Computed values

Compound; Space group; Case; Method; Result
Au4MnHf; P4/mmm; at 8 GPa; r2SCAN; "density of states within about 0.2 eV of the Fermi energy 0.345 states/eV per atom; spin polarization near E_F 14.46 %; largest local spin magnetic moment μ_spin 4.247 Bohr magnetons"
Sn3TeS2Se3; P3m1; at the lattice parameters of Pt3TeS2Se3; LDA; density of states within about 0.2 eV of the Fermi energy 0.221 states/eV per atom
Pt2V; Cmcm; -; PBEsol; "density of states within about 0.2 eV of the Fermi energy 0.935 states/eV per atom; polarization-averaged intraband plasma energy 3.688 eV; ⟨ρλ⟩ (orientational average) 12.02 10⁻¹⁶ Ω m²"
ZnAuPdSc; F-43m; -; HSE06; "density of states within about 0.2 eV of the Fermi energy 0.381 states/eV per atom; Fermi-surface average of v_F 8.719 10⁵ m/s; shear modulus (VRH average) 29.42 GPa; aggregate Young's modulus Y (VRH) 81.61 GPa; elastic stiffness c11 139.3 GPa; elastic stiffness c12 111.2 GPa"
RuW2N; P-6m2; -; HSE06; "density of states within about 0.2 eV of the Fermi energy 0.389 states/eV per atom; Fermi-surface average of v_F 5.143 10⁵ m/s; shear modulus (VRH average) 159.6 GPa; aggregate Young's modulus Y (VRH) 419.0 GPa; elastic stiffness c11 537.8 GPa; elastic stiffness c12 317.2 GPa"
Cd2Ca3As4; C2/m; -; PBEsol; density of states within about 0.2 eV of the Fermi energy 0.144 states/eV per atom
PdNi2InSb; P3m1; -; HISS; density of states within about 0.2 eV of the Fermi energy 0.351 states/eV per atom
YZrNi4Al2; P-6m2; -; HSE06; "density of states within about 0.2 eV of the Fermi energy 0.568 states/eV per atom; shear modulus (VRH average) 48.18 GPa; aggregate Young's modulus Y (VRH) 128.0 GPa; elastic stiffness c11 213.2 GPa; elastic stiffness c12 98.61 GPa; elastic stiffness c13 81.28 GPa"
La4Pd2Zn2BC; I4/mmm; -; rVV10; density of states within about 0.2 eV of the Fermi energy 0.669 states/eV per atom
SnInNb; Cmcm; at the lattice parameters of ZrInSn; PBEsol; density of states within about 0.2 eV of the Fermi energy 0.448 states/eV per atom
InTe; Fm-3m; -; r2SCAN; "density of states within about 0.2 eV of the Fermi energy 0.480 states/eV per atom; Fermi-surface average of v_F 9.473 10⁵ m/s"
Au2RhSc; P4/mmm; -; HSE06; density of states within about 0.2 eV of the Fermi energy 0.137 states/eV per atom